DFT results

| Compound | Space group | System | Theory | Remark | Result |
|---|---|---|---|---|---|
| zinc oxide | - | Sn–vacancy complex (Sn(Zn)–V(Zn)), charge +2, spin 1, about Cs symmetry, nucleus: Zn with 4 O at 1.94 to 2.01 Å, 2.01 Å from the atom with the most spin, mean of 2 alike | DD-PBE0 on HSE06 geometries | - | ⁶⁷Zn quadrupolar coupling constant C_Q 18.3 MHz; N↑ − N↓ in the atom's Voronoi cell 0.007 electrons |
| IGZO | P2/m | Mg–vacancy complex (Mg(Zn)–V(Zn)), Ga and Zn ordered in rows, charge -1, spin 1/2, about C1 symmetry, nucleus: Zn with 4 O at 1.97 to 1.99 Å, 1.99 Å from the atom with the most spin | DD-PBE0 on HSE06 geometries | this charge is never the stable one | ⁶⁷Zn quadrupolar coupling constant C_Q 10.6 MHz; N↑ − N↓ in the atom's Voronoi cell 0.002 electrons |
| silicon | - | Ge–Zn complex (Ge(Si)–Zn(Si)), charge 0, spin 1, about Cs symmetry, nucleus: Zn with 3 Si at 2.33 to 2.44 Å and 1 Ge at 2.50 Å, part of the defect, 2.5 Å from the atom with the most spin | HSE06 | the ground state is unsure | ⁶⁷Zn quadrupolar coupling constant C_Q -33.3 MHz; EFG asymmetry (V_xx − V_yy)/V_zz 0.23; N↑ − N↓ in the atom's Voronoi cell 0.246 electrons; site-projected net spin of s character (PAW sphere) -0.005 electrons; N_p↑ − N_p↓ in the atom's PAW sphere 0.114 electrons; d-orbital spin population in the atom's PAW sphere 0.017 electrons |